Calculated properties

With DFT-r2SCAN, we obtain for BaIrSnO6 in P312, no. 149 (remark: not the ground state) a ρ of 6.354 g/cc, an average distance from each atom to its closest neighbor of 2.035 Å, a length of lattice vector a of 5.351 Å, a lattice constant c of 5.736 Å and a mean Sn-site bond distance (CN = 6) of 2.072 Å.
With DFT-r2SCAN, we obtain for SrRuCdH6 in Cm, no. 8 a ρ of 5.082 g/cc, an average distance from each atom to its closest neighbor of 1.843 Å, a length of lattice vector a of 8.615 Å, a cell parameter along the b axis of 4.972 Å, a lattice constant c of 5.493 Å and a conventional unit cell angle β of 121.5 degrees.
With DFT-r2SCAN, we obtain for In3N2P in P31m, no. 157 a ρ of 6.007 g/cc, an average distance from each atom to its closest neighbor of 2.225 Å, a length of lattice vector a of 6.489 Å, a lattice constant c of 6.116 Å and a mean distance between the In site and its first-shell neighbors of 2.249 Å.
With DFT-r2SCAN, we obtain for HfNbZn2 in Fm-3m a ρ of 9.941 g/cc, an average distance from each atom to its closest neighbor of 2.794 Å, a length of lattice vector a of 6.453 Å and a mean Nb-site bond distance (CN = 8) of 2.794 Å.
With DFT-r2SCAN, we obtain for Sb4SSe5 in C2/m, no. 12 a ρ of 5.159 g/cc, an average distance from each atom to its closest neighbor of 2.644 Å, a cell parameter along the b axis of 4.055 Å, a lattice constant c of 7.951 Å, a conventional unit cell angle β of 100.4 degrees and a mean Sb-site bond distance (CN = 6) of 2.915 Å.
With DFT-PBEsol, we obtain for TaRuFe4 in F-43m, no. 216 a ρ of 11.68 g/cc, an average distance from each atom to its closest neighbor of 2.465 Å, a length of lattice vector a of 6.599 Å and a mean Fe-site bond distance (CN = 6) of 2.333 Å.
Calculations on BaNbRhAs2 in I-4m2, no. 119 with DFT-r2SCAN yield a ρ of 7.026 g/cc, an average distance from each atom to its closest neighbor of 2.732 Å, a length of lattice vector a of 4.099 Å, a lattice constant c of 13.59 Å and a mean Rh-site bond distance (CN = 4) of 2.551 Å.
With DFT-r2SCAN, we obtain for MgTaRh2 in Fm-3m a ρ of 11.20 g/cc, an average distance from each atom to its closest neighbor of 2.705 Å, a length of lattice vector a of 6.246 Å and a mean Rh-site bond distance (CN = 8) of 2.705 Å.
Calculations on VCr2W3Pt6 in C2/m with DFT-PBEsol yield a ρ of 18.05 g/cc, an average distance from each atom to its closest neighbor of 2.667 Å, a length of lattice vector a of 7.597 Å, a cell parameter along the b axis of 7.966 Å, a lattice constant c of 6.004 Å and a conventional unit cell angle β of 108.1 degrees.
With DFT-r2SCAN, we obtain for Cu6In2N in Fm-3m a ρ of 8.729 g/cc, an average distance from each atom to its closest neighbor of 2.197 Å, a length of lattice vector a of 7.805 Å and a mean distance between the Cu site and its first-shell neighbors of 2.036 Å.
Calculations on Sc4As3Se in Cmmm, no. 65 with DFT-r2SCAN yield a ρ of 4.905 g/cc, an average distance from each atom to its closest neighbor of 2.714 Å, a length of lattice vector a of 7.745 Å, a cell parameter along the b axis of 10.93 Å, a lattice constant c of 3.866 Å and a mean As-site bond distance (CN = 6) of 2.722 Å.
Calculations on BeCd3Se2Te2 in C2, no. 5 with DFT-PBEsol yield a ρ of 5.725 g/cc, an average distance from each atom to its closest neighbor of 2.445 Å, a length of lattice vector a of 13.34 Å, a cell parameter along the b axis of 6.066 Å, a lattice constant c of 6.047 Å and a conventional unit cell angle β of 115.8 degrees.
With DFT-r2SCAN, we obtain for PbGeSi6 in R3m, no. 160 a ρ of 4.147 g/cc, an average distance from each atom to its closest neighbor of 2.418 Å, a length of lattice vector a of 7.986 Å, a lattice constant c of 9.751 Å and a mean Pb-site bond distance (CN = 4) of 2.586 Å.
With DFT-r2SCAN, we obtain for Ti3InSi2 in P4/mmm, no. 123 a ρ of 5.492 g/cc, an average distance from each atom to its closest neighbor of 2.716 Å, a length of lattice vector a of 2.837 Å, a lattice constant c of 11.81 Å and a mean Si-site bond distance (CN = 12) of 2.750 Å.
Calculations on MgCd2ZnSe4 in R3m, no. 160 with DFT-HSE06 yield a ρ of 4.873 g/cc, an average distance from each atom to its closest neighbor of 2.566 Å, a length of lattice vector a of 4.230 Å, a lattice constant c of 41.58 Å and a mean Se-site bond distance (CN = 4) of 2.595 Å.
Calculations on Ag4C2S5O in P1, no. 1 with DFT-r2SCAN yield a ρ of 4.331 g/cc, an average distance from each atom to its closest neighbor of 1.870 Å, a length of lattice vector a of 4.072 Å, a cell parameter along the b axis of 5.626 Å, a lattice constant c of 10.80 Å and an avg. NN distance (O) of 1.233 Å.
With DFT-r2SCAN, we obtain for TiRh7 in Fm-3m, no. 225 (+1% biaxial strain parallel to (001)) a ρ of 11.43 g/cc, an average distance from each atom to its closest neighbor of 2.694 Å, a shortest center-to-vertex distance in the Rh coordination polyhedron of 2.694 Å, a largest Rh–ligand distance in the first coordination shell of 2.720 Å and an out-of-plane strain normal to (001) of -0.921 %.
With DFT-r2SCAN, we obtain for strontium tungsten oxide in R-3m, no. 166 a ρ of 7.659 g/cc, an average distance from each atom to its closest neighbor of 2.054 Å, a length of lattice vector a of 3.706 Å, a lattice constant c of 18.34 Å and a mean W-site bond distance (CN = 2) of 1.859 Å. In the lab, SrWO4 (scheelite, I41/a) shows a density of 6.35 g/cm³ (calculated from X-ray cell).
With DFT-r2SCAN, we obtain for ScHgGaAl in Pmmm a ρ of 7.736 g/cc, an average distance from each atom to its closest neighbor of 2.923 Å, a length of lattice vector a of 4.133 Å, a cell parameter along the b axis of 4.135 Å, a lattice constant c of 4.299 Å and a mean Hg-site bond distance (CN = 12) of 2.962 Å.
With DFT-PBEsol, we obtain for CuYGeS4 in I-4, no. 82 a ρ of 4.121 g/cc, an average distance from each atom to its closest neighbor of 2.307 Å, a length of lattice vector a of 6.296 Å, a lattice constant c of 7.183 Å and a mean Y-site bond distance (CN = 4) of 2.751 Å.
With DFT-r2SCAN, we obtain for Ag3NbSe4 in P-43m, no. 215 a ρ of 5.094 g/cc, an average distance from each atom to its closest neighbor of 2.533 Å, a length of lattice vector a of 6.203 Å and a mean Nb-site bond distance (CN = 4) of 2.478 Å.
Calculations on Ta2Ru6AlZn3 in I4mm, no. 107 with DFT-r2SCAN yield a ρ of 11.63 g/cc, an average distance from each atom to its closest neighbor of 2.624 Å, a length of lattice vector a of 4.379 Å, a lattice constant c of 17.74 Å, an average distance from Al to its 14 nearest neighbors of 2.806 Å and an average distance from Zn to its 14 nearest neighbors of 2.804 Å.
With DFT-r2SCAN, we obtain for Ta2VSi6 in C222, no. 21 a ρ of 7.750 g/cc, an average distance from each atom to its closest neighbor of 2.516 Å, a length of lattice vector a of 4.680 Å, a cell parameter along the b axis of 8.213 Å, a lattice constant c of 6.481 Å and a mean Ta-site bond distance (CN = 10) of 2.671 Å.
Calculations on Nb3MoS5Se3 in P3m1, no. 156 with r2SCAN+D3(BJ) yield a ρ of 5.305 g/cc, an average distance from each atom to its closest neighbor of 2.485 Å, a length of lattice vector a of 3.337 Å, a lattice constant c of 25.05 Å and a mean Nb-site bond distance (CN = 6) of 2.522 Å.